Calculated properties

| compound | system | functional | remark | solute segregation energy to the energetically preferred site from a substitutional site in bulk NiSi (negative if bound) [eV] |
|---|---|---|---|---|
| substitutional Ti on Si sites at the (111) twin boundary of MnP-type NiSi | one solute per 1.14 nm² of boundary area | RPBE | not checked against measurements | -0.39 |